DFT results

substitutional F at the O site in amorphous InGaZnO4 quenched at 3 K/ps (mean over sites) was studied in HSE06 (relaxed in HSE06) (remark: a learned potential made the glass; not checked against measurements; a lower hop is often missed; one hop doesn't show how mobile it is), where its lowest single-jump migration energy of F (charge +1) equals 1.63 eV.